Ge on Hf's site near the interface of monoclinic HfO2(001) on amorphous SiO2 (0.5 Å into the monoclinic HfO2 from interface 2, at a site bonded to 7 O) was studied in TASK (remark: one site in one model; a metastable level in HSE06; includes a wider rearrangement of the stack; involves a charge at which the stack's own anions bond to each other; the same calculation in HSE06 missed its lab check), where its ε(+2/+1) − E_VBM (monoclinic HfO2) equals 0.75 eV.